## Ni2Cu5Al in Pbam, neutral point defect V_Cu (site 3 of 3), relative to the pure elements, supercell of 32 atoms
SOGGA results
remark: doubtful: it includes the strain energy of another functional's geometry
defect formation enthalpy ΔH_f: 1.55 eV

## InGa3N2Sb2 in R3m
optPBE-vdW results
density of states N(E) averaged over approximately E_F ± 0.4 eV: 0.202 states/eV per atom

## (100)-oriented Pd5Cu2Sb surface in I4/mmm, slab thickness = 10.1 Å
DFT (PBEsol) results
specific surface energy: 1.64 J m-2

## Cd2GeAs4 in Pnma, point defect Zn_As (3-fold site), on 1 of 16 sublattice sites
HSE06 hybrid DFT results
theoretical highest occupied to lowest unoccupied eigenvalue gap: 0.000 eV

## ScSeCl in Pmmn
PET-MAD-S 1.6+D3(BJ) (machine-learned potential) results
mean atomic volume: 24.7 Å³/atom

## Mg6In8Ga in R-3
DFT-LDA results
density of states N(E) averaged over approximately E_F ± 0.4 eV: 0.395 states/eV per atom

## PbZnSe2 in P6_3mc
GW (G₀W₀@HSE06) results
theoretical direct band gap: 2.160 eV

## ScPt7 in Fm-3m, point defect Pd_Pt (next to 10 Pt and 2 Sc), on 1 of 28 sublattice sites
rMS-RPBEl results
density of states N(E) averaged over approximately E_F ± 0.4 eV: 0.942 states/eV per atom

## (110)-oriented Zr4NO surface in I4_1md, slab thickness = 5.4 Å
WC results
remark: doubtful: it includes the strain energy of another functional's geometry
specific surface energy: 2.52 J m-2

## Sn5Ge8Si in Cm, neutral point defect V_Ge (site 1 of 8), 42 atoms/cell
DFT (PBEsol) results
average outward breathing displacement of the defect's nearest neighbours: -0.452 Å
maximum host-atom displacement: 0.500 Å

## Sc5Rh2Au in Fmmm, neutral point defect Sc_Rh, relative to the pure elements, supercell of 32 atoms
r²SCAN-L results
remark: doubtful: it includes the strain energy of another functional's geometry
defect formation enthalpy ΔH_f: 3.59 eV

## MgTe in P42/mnm, neutral Cu interstitial, 32-atom cell, Mg-rich
HSE06 hybrid DFT results
remark: doubtful: it includes the strain energy of another functional's geometry
defect formation enthalpy ΔH_f: 2.25 eV